Relaxed structures from a DFT study of Ta at the coincidence interface of Ir(111) with N-terminated TiN(111)

They can include metastable forms and reference structures, such as a clean host or a free molecule. Learned potentials proposed many of the starting structures, and made any amorphous part.

A slab (Ir93N52TaTi39), relaxed in r2SCAN with the first 42 atoms held:
185
Lattice="10.8748 0 0 -5.4374 9.4178 0 0 0 32.82" pbc="T T F"
Ti 7.55 0.943 12.436
Ti 2.505 2.425 12.401
Ti 5.468 3.04 12.425
Ti 3.389 5.272 12.439
Ti 1.255 7.512 12.445
Ti 4.16 8.182 12.442
Ti -3.866 8.955 12.449
Ti 4.538 0.226 12.466
Ti -0.409 1.743 12.467
Ti 8.428 3.881 12.514
Ti 0.479 4.67 12.451
Ti 6.262 5.952 12.511
Ti -1.74 6.808 12.533
N 2.851 0.74 13.329
N 0.884 2.955 13.33
N 3.794 3.553 13.324
N 10.812 0.065 13.394
N 5.825 1.366 13.387
N 6.695 4.219 13.409
N -1.159 5.136 13.415
N 1.765 5.807 13.392
N 4.616 6.474 13.442
N -3.465 7.292 13.416
N -0.461 7.974 13.44
N 8.801 2.199 13.454
N 2.506 8.688 13.609
Ir -0.15 0.739 15.307
Ir 2.589 0.84 15.314
Ir 7.947 0.832 15.347
Ir 5.299 0.951 15.302
Ir -1.645 3.09 15.284
Ir 1.109 3.146 15.314
Ir 3.842 3.274 15.309
Ir 6.533 3.368 15.304
Ir -0.319 5.431 15.304
Ir 2.393 5.567 15.305
Ir 5.172 5.687 15.282
Ir -4.112 7.881 15.308
Ir -1.414 7.909 15.284
Ir 1.184 7.924 15.351
Ir 3.858 7.929 15.352
Ir -2.922 5.562 15.462
Ta 4.189 1.924 5.392
N 2.989 0.775 6.336
N 5.784 1.461 6.331
N 3.794 3.538 6.332
N 0.013 0.012 6.496
N 8.757 2.177 6.495
N 0.841 2.895 6.487
N 6.694 4.34 6.498
N -1.255 5.07 6.493
N 1.686 5.767 6.488
N 4.617 6.5 6.498
N -3.327 7.26 6.5
N -0.419 7.966 6.497
N 2.493 8.692 6.494
Ti 9.194 0.486 7.268
Ti 1.216 1.222 7.276
Ti 7.125 2.684 7.285
Ti -0.859 3.383 7.274
Ti 2.062 4.104 7.269
Ti 5.056 4.868 7.294
Ti -2.91 5.561 7.282
Ti 0.009 6.247 7.275
Ti 2.935 6.994 7.264
Ti 5.87 7.737 7.276
Ti -2.07 8.407 7.292
Ti 0.85 9.119 7.294
Ti 4.189 1.922 7.817
N 7.513 0.963 8.745
N -0.419 1.685 8.731
N 8.375 3.861 8.748
N 0.419 4.599 8.736
N 3.359 5.288 8.733
N 6.274 6.032 8.749
N 1.263 7.485 8.734
N -3.754 8.938 8.747
N 4.602 0.209 8.776
N 2.491 2.418 8.769
N 5.463 3.14 8.778
N -1.685 6.757 8.754
N 4.182 8.206 8.752
Ti 10.831 0.017 9.916
Ti 2.889 0.671 9.948
Ti 8.788 2.161 9.93
Ti 0.873 2.905 9.879
Ti 3.772 3.661 9.941
Ti 6.675 4.29 9.921
Ti -1.252 5.075 9.925
Ti 1.697 5.839 9.908
Ti 4.609 6.548 9.927
Ti -3.381 7.213 9.938
Ti -0.427 7.989 9.926
Ti 2.522 8.683 9.922
Ti 5.897 1.396 9.969
N 9.2 0.479 11.135
N 1.223 1.212 11.095
N 4.181 1.911 11.098
N 7.134 2.637 11.135
N -0.849 3.389 11.105
N 2.092 4.12 11.09
N 5.035 4.836 11.122
N -2.918 5.557 11.146
N 0.017 6.277 11.115
N 2.93 7.01 11.132
N 5.836 7.727 11.121
N -2.106 8.426 11.132
N 0.849 9.151 11.152
Ir 1.195 0.067 17.503
Ir 3.901 0.079 17.517
Ir 6.59 0.082 17.528
Ir 9.326 0.064 17.526
Ir -0.204 2.393 17.505
Ir 2.516 2.421 17.495
Ir 7.919 2.409 17.498
Ir 5.213 2.456 17.502
Ir -1.571 4.727 17.541
Ir 1.134 4.745 17.504
Ir 3.848 4.791 17.509
Ir 6.552 4.806 17.538
Ir -2.876 7.148 17.546
Ir -0.175 7.113 17.513
Ir 2.506 7.118 17.532
Ir 5.237 7.162 17.498
Ir 1.155 1.637 19.725
Ir 3.872 1.646 19.742
Ir 6.591 1.646 19.716
Ir 9.309 1.632 19.722
Ir -0.211 3.986 19.728
Ir 2.509 3.987 19.735
Ir 5.234 3.997 19.744
Ir 7.948 3.989 19.732
Ir -1.568 6.343 19.749
Ir 1.158 6.338 19.734
Ir 6.588 6.345 19.732
Ir 3.87 6.35 19.734
Ir -2.921 8.693 19.74
Ir -0.19 8.707 19.741
Ir 2.518 8.698 19.722
Ir 5.238 8.7 19.714
Ir -0.21 0.852 21.95
Ir -4.278 7.92 21.947
Ir 2.511 0.86 21.963
Ir 5.242 0.852 21.958
Ir 7.954 0.852 21.954
Ir -1.57 3.203 21.957
Ir 1.162 3.205 21.955
Ir 3.874 3.2 21.972
Ir 6.579 3.211 21.953
Ir -0.201 5.549 21.962
Ir -2.923 5.56 21.962
Ir 2.513 5.568 21.967
Ir 5.235 5.563 21.972
Ir -1.564 7.911 21.976
Ir 1.164 7.92 21.963
Ir 3.878 7.908 21.953
Ir 1.132 0.065 24.147
Ir 3.89 0.069 24.145
Ir 1.174 4.784 24.147
Ir -2.927 7.13 24.139
Ir -0.192 7.14 24.143
Ir 6.607 0.077 24.161
Ir 9.312 0.072 24.175
Ir -0.238 2.404 24.189
Ir 2.53 2.43 24.16
Ir 7.951 2.42 24.18
Ir 5.228 2.466 24.197
Ir -1.58 4.757 24.153
Ir 3.879 4.781 24.199
Ir 6.54 4.772 24.198
Ir 2.549 7.107 24.193
Ir 5.206 7.093 24.191
Ir 1.174 1.6 26.3
Ir 3.844 1.604 26.306
Ir 6.616 1.668 26.286
Ir 2.385 3.916 26.294
Ir -0.228 4.027 26.299
Ir 7.923 3.958 26.29
Ir -1.55 6.345 26.325
Ir 1.112 6.337 26.303
Ir 6.706 6.416 26.292
Ir -2.916 8.711 26.328
Ir -0.168 8.719 26.328
Ir 2.554 8.705 26.285
Ir 5.19 8.694 26.289

A slab (Ir92N52TaTi39), relaxed in r2SCAN with the first 42 atoms held:
184
Lattice="10.8748 0 0 -5.4374 9.4178 0 0 0 32.82" pbc="T T F"
Ti 7.55 0.943 12.436
Ti 2.505 2.425 12.401
Ti 5.468 3.04 12.425
Ti 3.389 5.272 12.439
Ti 1.255 7.512 12.445
Ti 4.16 8.182 12.442
Ti -3.866 8.955 12.449
Ti 4.538 0.226 12.466
Ti -0.409 1.743 12.467
Ti 8.428 3.881 12.514
Ti 0.479 4.67 12.451
Ti 6.262 5.952 12.511
Ti -1.74 6.808 12.533
N 2.851 0.74 13.329
N 0.884 2.955 13.33
N 3.794 3.553 13.324
N 10.812 0.065 13.394
N 5.825 1.366 13.387
N 6.695 4.219 13.409
N -1.159 5.136 13.415
N 1.765 5.807 13.392
N 4.616 6.474 13.442
N -3.465 7.292 13.416
N -0.461 7.974 13.44
N 8.801 2.199 13.454
N 2.506 8.688 13.609
Ir -0.15 0.739 15.307
Ir 2.589 0.84 15.314
Ir 7.947 0.832 15.347
Ir 5.299 0.951 15.302
Ir -1.645 3.09 15.284
Ir 1.109 3.146 15.314
Ir 3.842 3.274 15.309
Ir 6.533 3.368 15.304
Ir -0.319 5.431 15.304
Ir 2.393 5.567 15.305
Ir 5.172 5.687 15.282
Ir -4.112 7.881 15.308
Ir -1.414 7.909 15.284
Ir 1.184 7.924 15.351
Ir 3.858 7.929 15.352
Ir -2.922 5.562 15.462
N 2.925 0.716 6.504
N 5.857 1.442 6.51
N 8.78 2.174 6.517
N 0.831 2.898 6.505
N 3.767 3.619 6.501
N 6.696 4.344 6.516
N -1.258 5.071 6.519
N 1.671 5.795 6.511
N 4.605 6.518 6.515
N -3.348 7.238 6.519
N -0.422 7.961 6.518
N 2.508 8.69 6.512
N 5.434 9.414 6.512
Ti 1.253 1.207 7.239
Ti 4.18 1.926 7.235
Ti 2.092 4.101 7.236
Ti 5.021 4.828 7.25
Ti 9.198 0.482 7.252
Ti 7.103 2.654 7.256
Ti -0.842 3.379 7.256
Ti -2.929 5.551 7.267
Ti 0 6.269 7.261
Ti 2.931 7 7.25
Ti 5.859 7.729 7.259
Ti -2.092 8.445 7.256
Ti 0.834 9.168 7.252
N 4.594 0.233 8.787
N 7.529 0.961 8.792
N -0.42 1.693 8.787
N 2.508 2.411 8.778
N 5.444 3.137 8.788
N 8.366 3.868 8.808
N 0.409 4.591 8.793
N 3.35 5.306 8.783
N 6.28 6.03 8.807
N -1.681 6.755 8.812
N 1.252 7.484 8.794
N 4.181 8.206 8.792
N -3.766 8.923 8.794
Ti 10.839 0.027 9.909
Ti 2.92 0.706 9.874
Ti 5.848 1.398 9.903
Ti 8.749 2.166 9.927
Ti 0.819 2.911 9.877
Ti 3.781 3.62 9.864
Ti 6.695 4.332 9.918
Ti -1.252 5.077 9.927
Ti 1.712 5.805 9.906
Ti 4.616 6.544 9.922
Ti -3.358 7.245 9.925
Ti -0.401 7.939 9.932
Ti 2.511 8.685 9.914
N 9.194 0.479 11.139
N 1.239 1.211 11.084
N 4.181 1.914 11.078
N 7.115 2.635 11.123
N -0.839 3.385 11.118
N 2.102 4.108 11.08
N 5.026 4.821 11.108
N 0.012 6.287 11.13
N 2.932 7.006 11.136
N 5.836 7.729 11.127
N -2.102 8.446 11.119
N 0.84 9.166 11.138
N -2.93 5.551 11.159
Ir 1.195 0.067 17.499
Ir 3.901 0.078 17.514
Ir 6.59 0.081 17.53
Ir 9.327 0.066 17.528
Ir -0.204 2.394 17.502
Ir 2.516 2.42 17.5
Ir 7.92 2.408 17.5
Ir 5.213 2.454 17.499
Ir -1.569 4.729 17.545
Ir 1.135 4.746 17.501
Ir 3.849 4.79 17.506
Ir 6.554 4.805 17.543
Ir -0.173 7.115 17.515
Ir 2.508 7.117 17.534
Ir 5.237 7.163 17.502
Ir -2.876 7.149 17.551
Ir 1.159 1.639 19.729
Ir 3.872 1.647 19.744
Ir 6.589 1.646 19.718
Ir 9.311 1.633 19.724
Ir -0.218 3.99 19.711
Ir 2.511 3.985 19.738
Ir 5.244 4.001 19.722
Ir 7.95 3.988 19.736
Ir 1.159 6.335 19.735
Ir 3.873 6.349 19.735
Ir 6.59 6.347 19.735
Ir -2.918 8.687 19.725
Ir -0.19 8.709 19.746
Ir 2.519 8.698 19.724
Ir 5.242 8.702 19.716
Ir -1.566 6.343 19.753
Ir -0.204 0.855 21.953
Ir 2.514 0.86 21.962
Ir 5.236 0.855 21.964
Ir 7.955 0.855 21.96
Ir -1.569 3.204 21.958
Ir 1.161 3.201 21.959
Ir 3.873 3.203 21.976
Ir 6.577 3.21 21.959
Ir -0.196 5.548 21.97
Ir -2.922 5.559 21.966
Ir 2.516 5.562 21.966
Ir 5.24 5.564 21.97
Ir -4.273 7.924 21.952
Ir -1.56 7.912 21.984
Ir 1.162 7.915 21.97
Ir 3.884 7.91 21.959
Ir -2.924 7.132 24.141
Ir -0.188 7.136 24.148
Ir 1.141 0.08 24.157
Ir 3.884 0.074 24.161
Ir 6.602 0.081 24.162
Ir 9.317 0.074 24.177
Ir -0.242 2.409 24.187
Ta 2.526 2.42 24.243
Ir 7.953 2.417 24.188
Ir 5.218 2.459 24.2
Ir -1.578 4.758 24.151
Ir 1.191 4.76 24.158
Ir 3.883 4.791 24.177
Ir 6.536 4.769 24.2
Ir 2.554 7.099 24.193
Ir 5.209 7.091 24.201
Ir 1.164 1.6 26.338
Ir 6.636 1.66 26.289
Ir 2.388 3.925 26.345
Ir -0.219 4.02 26.299
Ir 7.932 3.957 26.288
Ir -1.543 6.346 26.321
Ir 1.11 6.35 26.3
Ir 6.712 6.409 26.29
Ir -2.911 8.711 26.34
Ir -0.166 8.703 26.332
Ir 2.55 8.698 26.281
Ir 5.183 8.653 26.288
Ir 3.844 1.596 26.356

A slab (Ir92N52TaTi39), relaxed in r2SCAN with the first 42 atoms held:
184
Lattice="10.8748 0 0 -5.4374 9.4178 0 0 0 32.82" pbc="T T F"
Ti 7.55 0.943 12.436
Ti 2.505 2.425 12.401
Ti 5.468 3.04 12.425
Ti 3.389 5.272 12.439
Ti 1.255 7.512 12.445
Ti 4.16 8.182 12.442
Ti -3.866 8.955 12.449
Ti 4.538 0.226 12.466
Ti -0.409 1.743 12.467
Ti 8.428 3.881 12.514
Ti 0.479 4.67 12.451
Ti 6.262 5.952 12.511
Ti -1.74 6.808 12.533
N 2.851 0.74 13.329
N 0.884 2.955 13.33
N 3.794 3.553 13.324
N 10.812 0.065 13.394
N 5.825 1.366 13.387
N 6.695 4.219 13.409
N -1.159 5.136 13.415
N 1.765 5.807 13.392
N 4.616 6.474 13.442
N -3.465 7.292 13.416
N -0.461 7.974 13.44
N 8.801 2.199 13.454
N 2.506 8.688 13.609
Ir -0.15 0.739 15.307
Ir 2.589 0.84 15.314
Ir 7.947 0.832 15.347
Ir 5.299 0.951 15.302
Ir -1.645 3.09 15.284
Ir 1.109 3.146 15.314
Ir 3.842 3.274 15.309
Ir 6.533 3.368 15.304
Ir -0.319 5.431 15.304
Ir 2.393 5.567 15.305
Ir 5.172 5.687 15.282
Ir -4.112 7.881 15.308
Ir -1.414 7.909 15.284
Ir 1.184 7.924 15.351
Ir 3.858 7.929 15.352
Ir -2.922 5.562 15.462
N 2.925 0.715 6.503
N 5.857 1.442 6.509
N 8.78 2.174 6.516
N 0.831 2.898 6.505
N 3.767 3.619 6.5
N 6.696 4.344 6.518
N -1.259 5.071 6.519
N 1.671 5.795 6.51
N 4.605 6.518 6.515
N -3.348 7.237 6.519
N -0.422 7.96 6.518
N 2.508 8.69 6.512
N 5.434 9.414 6.511
Ti 1.253 1.207 7.239
Ti 4.179 1.926 7.234
Ti 2.092 4.101 7.236
Ti 5.02 4.828 7.25
Ti 9.198 0.483 7.252
Ti 7.103 2.653 7.256
Ti -0.842 3.379 7.256
Ti -2.928 5.551 7.268
Ti 0 6.269 7.261
Ti 2.931 7 7.25
Ti 5.859 7.729 7.259
Ti -2.092 8.445 7.256
Ti 0.834 9.168 7.251
N 4.594 0.233 8.787
N 7.529 0.962 8.792
N -0.421 1.693 8.787
N 2.508 2.411 8.777
N 5.444 3.137 8.787
N 8.366 3.869 8.808
N 0.41 4.591 8.793
N 3.35 5.306 8.783
N 6.28 6.029 8.807
N -1.682 6.755 8.811
N 1.252 7.483 8.793
N 4.181 8.206 8.791
N -3.767 8.923 8.794
Ti 10.839 0.026 9.908
Ti 2.919 0.706 9.873
Ti 5.85 1.399 9.902
Ti 8.75 2.166 9.926
Ti 0.819 2.911 9.879
Ti 3.782 3.62 9.864
Ti 6.694 4.334 9.919
Ti -1.253 5.077 9.928
Ti 1.711 5.805 9.905
Ti 4.616 6.544 9.923
Ti -3.356 7.245 9.927
Ti -0.402 7.94 9.932
Ti 2.51 8.684 9.914
N 9.194 0.479 11.139
N 1.239 1.211 11.084
N 4.182 1.914 11.078
N 7.115 2.634 11.124
N -0.84 3.385 11.118
N 2.102 4.109 11.08
N 5.027 4.821 11.108
N 0.013 6.288 11.13
N 2.932 7.007 11.136
N 5.836 7.729 11.127
N -2.101 8.446 11.119
N 0.84 9.166 11.138
N -2.93 5.551 11.16
Ir 1.196 0.065 17.505
Ir 3.902 0.078 17.515
Ir 6.591 0.083 17.533
Ir 9.327 0.064 17.525
Ir -0.204 2.393 17.508
Ir 2.517 2.42 17.496
Ir 7.918 2.411 17.496
Ir 5.215 2.457 17.499
Ir -1.572 4.73 17.544
Ir 1.134 4.746 17.505
Ir 3.85 4.792 17.509
Ir 6.553 4.806 17.54
Ir -2.875 7.149 17.549
Ir -0.175 7.115 17.512
Ir 2.51 7.12 17.528
Ir 5.239 7.162 17.502
Ir 1.156 1.636 19.731
Ir 6.591 1.642 19.722
Ir 9.318 1.638 19.706
Ir 3.864 1.653 19.721
Ir -0.212 3.987 19.734
Ir 2.508 3.987 19.734
Ir 5.234 3.995 19.745
Ir 7.948 3.986 19.735
Ir 1.159 6.326 19.712
Ir 6.588 6.347 19.735
Ir 3.868 6.351 19.735
Ir -2.917 8.695 19.744
Ir -0.187 8.708 19.744
Ir 2.515 8.701 19.726
Ir 5.237 8.701 19.716
Ir -1.565 6.345 19.752
Ir 5.244 0.85 21.963
Ir -0.211 0.853 21.954
Ir 2.513 0.858 21.97
Ir 7.955 0.852 21.963
Ir -1.571 3.203 21.961
Ir 1.162 3.204 21.96
Ir 3.872 3.197 21.97
Ir 6.579 3.205 21.956
Ir -2.919 5.561 21.97
Ir -0.201 5.552 21.969
Ir 2.51 5.567 21.966
Ir 5.23 5.56 21.974
Ir -4.275 7.924 21.956
Ir -1.557 7.916 21.983
Ir 1.164 7.923 21.967
Ir 3.872 7.91 21.956
Ir 1.177 4.784 24.149
Ir -2.918 7.136 24.147
Ir 1.133 0.067 24.155
Ir 3.905 0.074 24.156
Ir 9.317 0.063 24.169
Ir -0.245 2.4 24.194
Ir 2.533 2.433 24.161
Ir 7.946 2.428 24.176
Ir 5.226 2.452 24.188
Ir -1.578 4.758 24.161
Ir 3.883 4.783 24.208
Ir 6.538 4.765 24.196
Ir -0.182 7.148 24.153
Ir 2.538 7.112 24.184
Ir 5.2 7.094 24.19
Ta 6.615 0.079 24.261
Ir 1.178 1.603 26.298
Ir 3.852 1.606 26.313
Ir 6.568 1.684 26.327
Ir 2.389 3.919 26.292
Ir -0.223 4.029 26.296
Ir 7.941 3.976 26.285
Ir -1.559 6.335 26.331
Ir 1.117 6.342 26.31
Ir 6.702 6.414 26.286
Ir -2.928 8.708 26.333
Ir 2.544 8.656 26.325
Ir 5.215 8.702 26.284
Ir -0.174 8.716 26.384

A slab (Ir92N52TaTi39), relaxed in r2SCAN with the first 42 atoms held:
184
Lattice="10.8748 0 0 -5.4374 9.4178 0 0 0 32.82" pbc="T T F"
Ti 7.55 0.943 12.436
Ti 2.505 2.425 12.401
Ti 5.468 3.04 12.425
Ti 3.389 5.272 12.439
Ti 1.255 7.512 12.445
Ti 4.16 8.182 12.442
Ti -3.866 8.955 12.449
Ti 4.538 0.226 12.466
Ti -0.409 1.743 12.467
Ti 8.428 3.881 12.514
Ti 0.479 4.67 12.451
Ti 6.262 5.952 12.511
Ti -1.74 6.808 12.533
N 2.851 0.74 13.329
N 0.884 2.955 13.33
N 3.794 3.553 13.324
N 10.812 0.065 13.394
N 5.825 1.366 13.387
N 6.695 4.219 13.409
N -1.159 5.136 13.415
N 1.765 5.807 13.392
N 4.616 6.474 13.442
N -3.465 7.292 13.416
N -0.461 7.974 13.44
N 8.801 2.199 13.454
N 2.506 8.688 13.609
Ir -0.15 0.739 15.307
Ir 2.589 0.84 15.314
Ir 7.947 0.832 15.347
Ir 5.299 0.951 15.302
Ir -1.645 3.09 15.284
Ir 1.109 3.146 15.314
Ir 3.842 3.274 15.309
Ir 6.533 3.368 15.304
Ir -0.319 5.431 15.304
Ir 2.393 5.567 15.305
Ir 5.172 5.687 15.282
Ir -4.112 7.881 15.308
Ir -1.414 7.909 15.284
Ir 1.184 7.924 15.351
Ir 3.858 7.929 15.352
Ir -2.922 5.562 15.462
N 2.924 0.715 6.504
N 5.857 1.442 6.509
N 8.78 2.174 6.516
N 0.831 2.898 6.504
N 3.767 3.619 6.501
N 6.696 4.344 6.516
N -1.258 5.071 6.519
N 1.671 5.795 6.51
N 4.605 6.517 6.514
N -3.348 7.237 6.519
N -0.422 7.96 6.517
N 2.508 8.69 6.512
N 5.434 9.413 6.512
Ti 1.253 1.207 7.239
Ti 4.18 1.926 7.234
Ti 2.092 4.101 7.236
Ti 5.021 4.828 7.249
Ti 2.931 7 7.25
Ti 9.198 0.482 7.252
Ti 7.103 2.653 7.256
Ti -0.842 3.379 7.256
Ti -2.929 5.551 7.267
Ti 0 6.269 7.261
Ti 5.859 7.729 7.259
Ti -2.092 8.445 7.256
Ti 0.834 9.167 7.251
N 4.594 0.233 8.787
N 7.529 0.961 8.792
N -0.42 1.693 8.787
N 2.508 2.41 8.778
N 5.444 3.137 8.788
N 8.366 3.868 8.808
N 0.41 4.591 8.793
N 3.35 5.306 8.783
N 6.28 6.03 8.807
N -1.682 6.755 8.812
N 1.251 7.483 8.794
N 4.181 8.206 8.792
N -3.767 8.923 8.794
Ti 10.839 0.026 9.909
Ti 2.919 0.706 9.874
Ti 5.848 1.399 9.902
Ti 8.749 2.166 9.927
Ti 0.819 2.911 9.877
Ti 3.781 3.62 9.865
Ti 6.695 4.333 9.918
Ti -1.253 5.077 9.928
Ti 1.712 5.805 9.905
Ti 4.616 6.544 9.922
Ti -3.357 7.245 9.926
Ti -0.401 7.938 9.932
Ti 2.511 8.685 9.914
N 9.193 0.479 11.139
N 1.239 1.211 11.084
N 4.182 1.914 11.078
N 7.115 2.635 11.124
N -0.84 3.384 11.119
N 2.102 4.108 11.08
N 5.027 4.821 11.108
N 0.012 6.287 11.13
N 2.932 7.006 11.136
N 5.836 7.729 11.127
N -2.102 8.445 11.119
N 0.84 9.166 11.138
N -2.93 5.551 11.16
Ir 1.196 0.066 17.502
Ir 3.902 0.079 17.513
Ir 6.59 0.082 17.528
Ir 9.327 0.065 17.541
Ir -0.204 2.395 17.503
Ir 2.516 2.42 17.495
Ir 7.921 2.411 17.496
Ir 5.214 2.455 17.501
Ir -1.57 4.729 17.543
Ir 1.135 4.744 17.502
Ir 3.849 4.791 17.508
Ir 6.552 4.806 17.538
Ir -2.872 7.147 17.546
Ir -0.175 7.112 17.514
Ir 2.506 7.116 17.533
Ir 5.24 7.162 17.5
Ir 1.159 1.639 19.722
Ir 3.873 1.647 19.74
Ir 6.59 1.647 19.712
Ir 9.31 1.637 19.724
Ir -0.207 3.99 19.729
Ir 2.51 3.988 19.736
Ir 5.235 3.997 19.744
Ir 7.948 3.992 19.732
Ir 1.156 6.336 19.737
Ir 3.872 6.348 19.731
Ir 6.592 6.344 19.734
Ir -2.914 8.693 19.739
Ir -0.193 8.707 19.74
Ir 2.519 8.699 19.72
Ir 5.243 8.699 19.715
Ir -1.567 6.342 19.759
Ir -0.208 0.855 21.946
Ir -1.568 3.189 21.935
Ir -4.289 7.93 21.923
Ir 1.179 7.927 21.933
Ir 5.243 0.849 21.961
Ir 2.512 0.857 21.965
Ir 7.954 0.854 21.951
Ir 1.158 3.208 21.96
Ir 3.874 3.2 21.972
Ir 6.585 3.214 21.954
Ir -2.92 5.562 21.975
Ir -0.2 5.553 21.972
Ir 2.511 5.569 21.973
Ir 5.241 5.564 21.975
Ir -1.561 7.909 21.985
Ir 3.881 7.911 21.953
Ir 1.132 0.056 24.137
Ir 6.609 0.062 24.146
Ir 3.891 0.068 24.151
Ir 9.315 0.079 24.183
Ir -0.247 2.41 24.175
Ir 2.525 2.429 24.164
Ir 7.957 2.422 24.167
Ir 5.235 2.462 24.193
Ir -1.577 4.781 24.208
Ir 1.175 4.79 24.171
Ir 3.88 4.79 24.192
Ir 6.545 4.776 24.221
Ir -2.911 7.119 24.18
Ir -0.205 7.13 24.183
Ir 2.546 7.124 24.168
Ir 5.222 7.109 24.163
Ir 1.167 1.603 26.306
Ir 3.853 1.616 26.31
Ir 6.613 1.675 26.297
Ir 2.402 3.906 26.305
Ir 7.889 3.93 26.305
Ir -0.207 4.008 26.317
Ir 1.169 6.322 26.326
Ir 6.709 6.368 26.324
Ir -2.903 8.742 26.344
Ir -0.191 8.742 26.34
Ir 2.552 8.714 26.281
Ir 5.199 8.706 26.287
Ta -1.525 6.382 26.377

A slab (Ir92N52TaTi39), relaxed in r2SCAN with the first 42 atoms held:
184
Lattice="10.8748 0 0 -5.4374 9.4178 0 0 0 32.82" pbc="T T F"
Ti 7.55 0.943 12.436
Ti 2.505 2.425 12.401
Ti 5.468 3.04 12.425
Ti 3.389 5.272 12.439
Ti 1.255 7.512 12.445
Ti 4.16 8.182 12.442
Ti -3.866 8.955 12.449
Ti 4.538 0.226 12.466
Ti -0.409 1.743 12.467
Ti 8.428 3.881 12.514
Ti 0.479 4.67 12.451
Ti 6.262 5.952 12.511
Ti -1.74 6.808 12.533
N 2.851 0.74 13.329
N 0.884 2.955 13.33
N 3.794 3.553 13.324
N 10.812 0.065 13.394
N 5.825 1.366 13.387
N 6.695 4.219 13.409
N -1.159 5.136 13.415
N 1.765 5.807 13.392
N 4.616 6.474 13.442
N -3.465 7.292 13.416
N -0.461 7.974 13.44
N 8.801 2.199 13.454
N 2.506 8.688 13.609
Ir -0.15 0.739 15.307
Ir 2.589 0.84 15.314
Ir 7.947 0.832 15.347
Ir 5.299 0.951 15.302
Ir -1.645 3.09 15.284
Ir 1.109 3.146 15.314
Ir 3.842 3.274 15.309
Ir 6.533 3.368 15.304
Ir -0.319 5.431 15.304
Ir 2.393 5.567 15.305
Ir 5.172 5.687 15.282
Ir -4.112 7.881 15.308
Ir -1.414 7.909 15.284
Ir 1.184 7.924 15.351
Ir 3.858 7.929 15.352
Ir -2.922 5.562 15.462
N 2.925 0.715 6.504
N 5.857 1.442 6.509
N 8.78 2.173 6.516
N 0.831 2.898 6.504
N 3.767 3.619 6.5
N 6.696 4.344 6.516
N -1.258 5.071 6.519
N 1.671 5.795 6.51
N 4.605 6.517 6.514
N -3.348 7.237 6.519
N -0.422 7.96 6.517
N 2.508 8.69 6.512
N 5.434 9.413 6.511
Ti 1.253 1.207 7.239
Ti 4.18 1.926 7.234
Ti 2.092 4.101 7.235
Ti 5.021 4.828 7.249
Ti 2.931 7 7.25
Ti 9.198 0.482 7.252
Ti 7.103 2.653 7.256
Ti -0.842 3.379 7.256
Ti -2.929 5.551 7.268
Ti 0 6.269 7.261
Ti 5.859 7.729 7.259
Ti -2.092 8.445 7.256
Ti 0.834 9.167 7.251
N 4.594 0.233 8.787
N 7.529 0.961 8.792
N -0.42 1.693 8.787
N 2.508 2.41 8.778
N 5.444 3.137 8.788
N 8.366 3.868 8.808
N 0.41 4.59 8.793
N 3.35 5.306 8.783
N 6.28 6.029 8.807
N -1.682 6.755 8.812
N 1.251 7.483 8.793
N 4.181 8.205 8.792
N -3.767 8.923 8.794
Ti 10.839 0.026 9.909
Ti 2.919 0.706 9.874
Ti 5.848 1.399 9.901
Ti 8.75 2.166 9.927
Ti 0.819 2.911 9.877
Ti 3.781 3.62 9.864
Ti 6.695 4.334 9.918
Ti -1.253 5.076 9.928
Ti 1.712 5.805 9.905
Ti 4.616 6.544 9.922
Ti -3.357 7.244 9.926
Ti -0.402 7.938 9.931
Ti 2.51 8.685 9.914
N 9.194 0.479 11.139
N 1.239 1.211 11.084
N 4.182 1.914 11.078
N 7.115 2.635 11.123
N -0.84 3.384 11.119
N 2.102 4.108 11.08
N 5.026 4.821 11.108
N 0.012 6.287 11.13
N 2.932 7.006 11.136
N 5.836 7.729 11.127
N -2.101 8.445 11.119
N 0.84 9.166 11.138
N -2.93 5.551 11.16
Ir 1.194 0.067 17.503
Ir 3.901 0.079 17.515
Ir 6.59 0.082 17.527
Ir 9.327 0.065 17.525
Ir -0.203 2.393 17.505
Ir 2.517 2.42 17.496
Ir 7.92 2.409 17.497
Ir 5.213 2.454 17.5
Ir -1.57 4.728 17.543
Ir 1.135 4.745 17.502
Ir 3.849 4.789 17.507
Ir -2.876 7.149 17.546
Ir -0.175 7.114 17.512
Ir 2.507 7.117 17.532
Ir 5.238 7.161 17.501
Ir 6.554 4.804 17.554
Ir 1.156 1.638 19.734
Ir 3.87 1.642 19.745
Ir 6.592 1.643 19.713
Ir 9.311 1.631 19.723
Ir -0.206 3.987 19.727
Ir 2.508 3.986 19.736
Ir 5.232 3.993 19.744
Ir 7.949 3.988 19.731
Ir -1.563 6.345 19.746
Ir 1.159 6.338 19.734
Ir 6.587 6.347 19.733
Ir 3.868 6.35 19.732
Ir -2.918 8.698 19.738
Ir -0.188 8.708 19.741
Ir 2.518 8.698 19.72
Ir 5.237 8.703 19.714
Ir -1.586 3.213 21.926
Ir 3.886 3.206 21.949
Ir -4.278 7.904 21.917
Ir -0.209 0.853 21.96
Ir 2.509 0.86 21.973
Ir 5.239 0.855 21.964
Ir 7.959 0.853 21.956
Ir 1.163 3.203 21.961
Ir 6.583 3.206 21.956
Ir -0.199 5.547 21.966
Ir -2.923 5.561 21.958
Ir 2.514 5.563 21.969
Ir 5.236 5.559 21.971
Ir -1.567 7.914 21.979
Ir 1.165 7.919 21.964
Ir 3.881 7.91 21.957
Ir -1.582 4.757 24.139
Ir -2.937 7.132 24.124
Ir -0.194 7.141 24.143
Ir 1.127 0.076 24.184
Ir 3.883 0.072 24.157
Ir 6.609 0.083 24.167
Ir 9.319 0.067 24.186
Ir -0.231 2.407 24.229
Ir 2.501 2.409 24.221
Ir 7.959 2.423 24.17
Ir 5.217 2.462 24.205
Ir 1.176 4.775 24.168
Ir 3.877 4.761 24.174
Ir 6.541 4.765 24.207
Ir 2.555 7.099 24.195
Ir 5.222 7.091 24.16
Ta 1.085 1.611 26.34
Ir 3.831 1.587 26.32
Ir 6.681 1.661 26.292
Ir 2.368 3.929 26.339
Ir 7.937 3.95 26.29
Ir -0.243 4.076 26.303
Ir -1.551 6.371 26.337
Ir 1.124 6.366 26.313
Ir 6.713 6.417 26.288
Ir 5.147 8.623 26.325
Ir -2.873 8.698 26.33
Ir -0.182 8.744 26.337
Ir 2.551 8.691 26.297
